{"compound": "Te(10-10)/Ca4Sb2O(001) heterostructure", "method": "r²SCAN+rVV10 with HSE06 band edges", "valence offset (film less substrate) [eV]": 0.05, "conduction offset (film less substrate) [eV]": -0.90}
{"compound": "cubic CdS(110)/tetragonal PbTiO3(100) heterostructure", "method": "r²SCAN+rVV10 with HSE06 band edges", "valence offset (film less substrate) [eV]": 0.64, "conduction offset (film less substrate) [eV]": -0.11}
{"compound": "Na(110)/HfO2(−111) (baddeleyite structure)", "method": "r²SCAN+rVV10", "spacing [Å]": 1.69}
{"compound": "RuGa on H-terminated diamond(001)", "method": "r²SCAN with HSE06 band edges", "remark": "this method failed its lab check", "electron barrier [eV]": 4.93, "hole barrier [eV]": 0.37}